Q: What does HSE06 ΔSCF on r2SCAN+rVV10 geometries give for a surface O atom (bonded to H and Hf, and to Si of the adsorbate; donating an H bond to Cl; 0.1 Å below the adsorbate-free surface's top heavy atom; one of 2 alike) beside intact adsorbed Si2Cl6 on amorphous HfO2 with 6.7 OH per nm² (coverage 0.84 per nm²) (remark: its lab check passed, but had no case like this; one small patch, and a learned potential made the glass; at best metastable, as a reacted form is lower)?
A: The O 1s BE (vs. E_vac of the adsorbate-free surface, one-point calibration to experiment) is 536.77 eV and the XPS chemical shift of O 1s from the substrate component is 2.42 eV.

Task: estimate the r2SCAN ΔSCF on r2SCAN+rVV10 geometries result for an O atom (in C9H17N2O3Zr; bonded to H and O; donating an H bond to O) of the adsorbed product of the step O-Zr(C5H5)(NMe2)2* + O3 → O-Zr(C5H5)(NMe2)(NMeCH2-OOOH)* (earlier: ZrCp(NMe2)3 binds at O-H and loses NMe2 as HNMe2) on α-cristobalite SiO2(101) with 4.9 single silanols per nm² (coverage 0.61 per nm²) (remark: its lab check passed, but had no case like this; the product may have lower forms; less sure, as electrons probably drifted into a level that the hole pulls down).
Answer: O 1s BE (vs. E_vac of the adsorbate-free surface, one-point calibration to experiment) 539.06 eV, XPS chemical shift of O 1s from the substrate component 1.09 eV and O 1s core-level shift from the substrate line (final-state part only) -0.28 eV

Q: What does PBEsol ΔSCF on r2SCAN+rVV10 geometries give for a surface O atom (bonded to 3 Al; 1.3 Å below the adsorbate-free surface's top heavy atom) beside intact adsorbed PH3 on clean surface of Al2O3 in the amorphous phase (coverage 0.90 × 10¹⁴ cm⁻²) (remark: its lab check passed, but had no case like this; one small patch, and a learned potential made the glass)?
A: The O 1s BE (vs. E_vac of the adsorbate-free surface, one-point calibration to experiment) is 537.39 eV and the XPS chemical shift of O 1s from the substrate component is 0.50 eV.

Q: What does HSE06 ΔSCF on r2SCAN+rVV10 geometries give for a surface O atom (bonded to H and Ga, and to Al of the adsorbate; 0.2 Å below the adsorbate-free surface's top heavy atom; one of 2 alike) beside the adsorbed product of the step O-H* + AlMe2(OiPr) → O-AlMe(OiPr)* + CH4 on β-phase Ga2O3 (010) facet with a hydroxyl layer of 5.8 terminally bound and 5.8 bridge-bonded OH per nm² (coverage 0.73 × 10¹⁴ cm⁻²) (remark: its lab check passed, but had no case like this; the product may have lower forms)?
A: The O 1s BE (vs. E_vac of the adsorbate-free surface, one-point calibration to experiment) is 537.12 eV and the XPS chemical shift of O 1s from the substrate component is 1.37 eV.

Task: estimate the PBEsol ΔSCF on r2SCAN+rVV10 geometries result for a surface O atom (bonded to O and 2 Ti; 1.5 Å below the adsorbate-free surface's top heavy atom) beside reacted XeF2 (split into Xe (with no bond to the surface) and 2 × F (on Ti)) on surface-hydroxylated anatase TiO2(001) (4.7 OH_t/nm²) (coverage 0.78 × 10¹⁴ cm⁻²) (remark: its lab check passed, but had no case like this; the real surface's full reconstruction is left out; other products may be lower).
Answer: O 1s BE (vs. E_vac of the adsorbate-free surface, one-point calibration to experiment) 537.98 eV and XPS chemical shift of O 1s from the substrate component 2.30 eV